formula & space group & case & measured & theory & remark & result \\
\hline
Cs10Mo6N15 & R-3c, No. 167 & - & - & Boltzmann equation in r2SCAN & without scattering by electrons; metallic, and in good metals electrons carry most of the heat; the lattice part leaves out scattering by electrons, so may be too high & ratio of the largest to the smallest principal lattice thermal conductivity at 300 K calculated with r2SCAN 2.25; lattice thermal conductivity along the least conductive direction at 300 K (r2SCAN) 0.57 W/m-K; κ_l,avg (300 K, phonon BTE, r2SCAN) 0.80 W/m-K \\
ordered AgIn0.5Ga0.5S2 & I-4, No. 82 & temperature: 300, mass of: Ag, mass: 63.5 & - & Boltzmann equation in r2SCAN, with Ag's mass set to 63.5 & - & wave-like tunneling fraction of the lattice thermal conductivity at 300 K from the Boltzmann transport equation in r2SCAN with the mass of one element altered 11.83 %; 4-phonon to total scattering rate ratio τ_4ph⁻¹/τ_tot⁻¹ for heat-carrying modes with one element's mass rescaled (phonon BTE, r2SCAN, 300 K) 33.7 %; phonon mean free path at 50% cumulative lattice thermal conductivity at 300 K (BTE, r2SCAN, one element's mass changed) 23.6 nm; κ_ph,a (300 K, r2SCAN BTE, modified mass for one atomic species) 1.15 W/m-K; b-axis lattice thermal conductivity at 300 K (BTE, r2SCAN) with the atomic mass of one element changed 1.15 W/m-K; c-axis lattice thermal conductivity at 300 K from the Boltzmann transport equation in r2SCAN with the atomic mass of one element altered 1.12 W/m-K \\
V3N2 & R-3c, No. 167 & - & - & r2SCAN meta-GGA & - & phonon-limited electrical resistivity at 300 K in the lowest-resistivity direction 52.96 μΩ·cm \\
Mg2SnSiP4 & I-4 & - & - & r2SCAN meta-GGA & - & lattice thermal conductivity along the most conductive direction at 300 K (BTE, r2SCAN) 17.06 W/m-K \\
BiMn2O2(PO4) & Pnma & - & - & r2SCAN+U & - & K_0 93 GPa \\
Ga4GeSb2Se & I-42m, No. 121 & - & - & strained cells' levels (r2SCAN, without spin-orbit coupling) & - & CBM deformation potential E_def 5.3 eV \\
V3Al2O & P4_132, No. 213 & - & - & GGA-PBEsol & - & G 110 GPa; modulus of elasticity in tension 278 GPa \\
2H-silver gallate & P6_3/mmc, No. 194 & - & AgGaO2 (β, cristobalite type): band gap = 2.18 eV & HSE06 hybrid DFT & - & calculated band-gap energy 2.06 eV \\
La2ZnSb4 & P-4m2, No. 115 & - & - & r2SCAN with the coupling to phonons & - & electronic heat capacity coefficient γ_el (r2SCAN functional) 9.09 mJ/(mol K²) \\
LaCuSi & P6_3/mmc, No. 194 & - & - & r2SCAN+rVV10 & - & K_0 89 GPa \\
clinobarylite (BaBe2Si2O7) & - & - & - & r2SCAN meta-GGA & - & r2SCAN electronic dielectric constant 2.90 \\
LiHfGe2 & P4/nmm & - & - & r2SCAN meta-GGA & - & cell volume per atom 16.9 Å^3/atom \\
BiZn2O2(PO4) & Pnma, No. 62 & - & - & r2SCAN+rVV10 & - & ρ 6.40 g/cm3; E_compound − E_competing phases 12 meV per atom; cohesion energy 4.60 eV atom⁻¹ \\
ZrTiC & C2/m & - & - & r2SCAN meta-GGA & - & ρ_ph(300 K) along the best-conducting direction (r2SCAN, SOC-corrected where applicable) 28.29 μΩ·cm \\
Cu3MgFe2O8 & C2/m, No. 12 & - & - & r2SCAN+U & - & cell volume per atom 10.2 Å^3/atom \\
RbCd4Bi3 & P4/mmm & (001) surface & - & r2SCAN meta-GGA & - & vacuum work function 2.05 eV \\